Simulation summary

Aurivillius-phase Ta2Bi2SrO9 (Cmc21, No. 36), W_Sr center; r2SCAN meta-GGA (remark: the spin is unsure); W local moment for q = +2 (PAW sphere) 1.68 Bohr magnetons; W local moment for q = +1 (PAW sphere) 0.87 Bohr magnetons